hexagonal BaGa$_{2}$O$_{4}$ [#173] by r2SCAN -> bulk modulus 80 GPa
cubic Ga$_{8}$BiAs$_{7}$ [#216], start: HSE06 by GW (G0W0 from HSE06) -> theoretical band gap 0.74 eV
hexagonal Cu$_{5}$Ge [#189] by r2SCAN -> width of the hyperbolic range of photon energy 0.00 eV, chroma C* 14, lightness L* 85, redness a* 4, yellowness b* 14, least plasma energy over polarisations 6.79 eV
orthorhombic Hf$_{3}$Co$_{4}$Si$_{4}$ [#71] by r²SCAN, at 300 K with vibrations -> volume at 300 K with vibrations by r2SCAN 13.84 Å³ per atom
monoclinic Na$_{2}$ZnGeO$_{4}$ [#7] by r2SCAN -> electronic permittivity 2.88, lowest optical vibration at Γ 99 cm⁻¹, highest vibration at Γ, with the longitudinal shift 796 cm⁻¹, mean frequency of the polar vibrations 295 cm⁻¹
tetragonal Ca$_{3}$SnTe$_{4}$ [#123] by DD-r²SCANH with spin-orbit coupling -> theoretical band gap 0.95 eV
monoclinic GaV$_{3}$O$_{9}$ [#15] by r2SCAN -> highest vibration at Γ, without the longitudinal shift 1043 cm⁻¹, strongest Raman line between 700 and 1400 cm⁻¹ 1010 cm⁻¹, scattering efficiency of the strongest Raman line between 700 and 1400 cm⁻¹ 500.5 10⁻⁹ per cm and steradian, share of the strongest Raman line between 700 and 1400 cm⁻¹ in the spectrum's area 37 %, scattering efficiency of all the Raman lines between 700 and 1400 cm⁻¹, longitudinal ones aside 651.3 10⁻⁹ per cm and steradian
half-Heusler ScNiSb [F-43m] by r2SCAN -> shear modulus 74 GPa, Young's modulus 183 GPa
tetragonal Re$_{3}$Ni$_{4}$ [#139] by r2SCAN -> theoretical band gap 0.00 eV
orthorhombic NaAlP$_{2}$S$_{6}$ [#43] by HSE06 -> theoretical least direct gap 3.77 eV
RhPd [R-3m] by optB86b-vdW -> volume 14.3 Å³ per atom
tetragonal Mg$_{2}$PbSiP$_{4}$ [#82] by derived from AMSET without the carriers' screening of phonons (r²SCAN's bands fitted to HSE06's, with spin-orbit coupling), and from the phonons' Boltzmann equation (r²SCAN) -> peak figure of merit with electrons at 900 K for the lattice scaled from 300 K 0.2
alpha-Li$_{3}$BO$_{3}$ by HSE06 -> theoretical least direct gap 7.33 eV
hexagonal Sc$_{2}$NS [#194] by r2SCAN -> volume 14.3 Å³ per atom
trigonal U$_{3}$P$_{2}$S [#164] by r2SCAN -> volume 22.8 Å³ per atom
orthorhombic Ru$_{2}$Zn$_{3}$Sn$_{2}$ [#62] by r²SCAN+rVV10 -> theoretical band gap 0.00 eV
orthorhombic ZnSnN$_{2}$ [#33] by Boltzmann equation in r²SCAN -> share of the lattice thermal conductivity that is tunnelling between modes at 300 K by the Boltzmann equation in r2SCAN 0.48 %, ratio of the best direction's lattice thermal conductivity to the worst's at 300 K by the Boltzmann equation in r2SCAN 1.05, lattice thermal conductivity in its worst direction at 300 K by the Boltzmann equation in r2SCAN 43.50 W/(m K), mean width of the phonons, as a share of their frequency, at 300 K by the Boltzmann equation in r2SCAN 0.41 %, mean lattice thermal conductivity at 300 K by the Boltzmann equation in r2SCAN 44.24 W/(m K)
tetragonal TlCa$_{4}$O$_{5}$ [#87] by r²SCAN+rVV10 -> theoretical band gap 0.00 eV
rhombohedral OsPt$_{4}$ [#166] by r²SCAN, intrinsic part, bands filled at 300 K -> spin Hall conductivity in r2SCAN with the spin along its own flow 333 ħ/e S/cm, spin Hall conductivity in r2SCAN 1254 ħ/e S/cm
tetragonal RbInTe$_{2}$ [#140] by Boltzmann equation in the hybrid HSE06 -> share of the lattice thermal conductivity that is tunnelling between modes at 300 K by the Boltzmann equation in HSE06 7.81 %, ratio of the best direction's lattice thermal conductivity to the worst's at 300 K by the Boltzmann equation in HSE06 3.85, lattice thermal conductivity in its worst direction at 300 K by the Boltzmann equation in HSE06 0.48 W/(m K), mean width of the phonons, as a share of their frequency, at 300 K by the Boltzmann equation in HSE06 3.00 %, mean lattice thermal conductivity in HSE06 at 300 K 0.943 W/(m K)
orthorhombic Ca$_{2}$CdP$_{2}$ [#36] by r2SCAN -> shear modulus 34 GPa, Young's modulus 84 GPa
wurtzite-stannite Cu2CdGeS4 [Pmn21] by a fit to the RPA's screening (on r²SCAN's bands) -> inverse range of the screening 1.27 Å⁻¹
Cu2GaBS4 [I-4] by the Bethe-Salpeter equation for an X-ray absorption spectrum (on r²SCAN's bands) -> cross-section at the first peak of the S K edge by the Bethe-Salpeter equation 0.23 Mb
spinel MgAl$_{2}$S$_{4}$, (110) slab by r2SCAN (remark: may be polar) -> surface energy 0.79 J/m²
tetragonal AgMg$_{2}$GaTe$_{4}$ [#121] by G0W0 from r²SCAN -> electrons' onset of fast impact ionisation by G0W0 6.19 eV, theoretical band gap by G0W0, as the ionisation rates use it 2.57 eV, holes' onset of fast impact ionisation by G0W0 5.8 eV, lifetime of electrons 15 eV above the conduction bottom by G0W0 0.54 fs
hexagonal ZrFe$_{3}$ [#194] by G0W0 from PBEsol -> lifetime of electrons at 2 eV by G0W0 from PBEsol 3.8 fs, inelastic mean free path of electrons at 2 eV by G0W0 from PBEsol 0.5 nm, inelastic mean free path of electrons at 5 eV by G0W0 from PBEsol 0.4 nm, lifetime of holes at 2 eV by G0W0 from PBEsol 3.5 fs, inelastic mean free path of holes at 2 eV by G0W0 from PBEsol 0.4 nm, ratio of majority to minority electrons' paths at 2 eV by G0W0 from PBEsol 4.0
CrFe11Si4 [R-3m] by r2SCAN -> bulk modulus 187 GPa
SnGeTe2 [Pm] by r²SCAN+rVV10 -> volume 30.1 Å³ per atom
monoclinic Sm$_{2}$(CN$_{2}$)$_{3}$ [#12] by Meep, on r²SCAN with the gap of HSE06 -> wire grid's extinction ratio at 193 nm 29.8 dB, wire grid's transmittance at 193 nm 28 %
rhombohedral YBiTe$_{3}$ [#160], temperature: 300 by Boltzmann equation in the hybrid HSE06+D3 -> mean lattice thermal conductivity at 300 K by the Boltzmann equation in HSE06 2.85 W/(m K), lattice thermal conductivity in its worst direction at 300 K by the Boltzmann equation in HSE06 1.801 W/(m K), ratio of the best direction's lattice thermal conductivity to the worst's at 300 K by the Boltzmann equation in HSE06 1.87, mean width of the phonons, as a share of their frequency, at 300 K by the Boltzmann equation in HSE06 1.12 %, share of the lattice thermal conductivity that is tunnelling between modes at 300 K by the Boltzmann equation in HSE06 1.81 %
14H-SiC [P3m1] by r2SCAN -> density 3.22 g/cm³, energy above competing phases -300 meV/atom, cohesive energy 6.44 eV/atom [lab value: SiC (4H, P63mc): density 3.21 g/cm³; SiC (phase not stated): cohesive energy 6.34 eV per atom]
Pd2AgGa [P4/mmm] by r2SCAN -> logarithmic mean energy of the phonons that couple in r2SCAN 13.1 meV, product of λ and the phonons' mean square energy in r2SCAN 50 meV²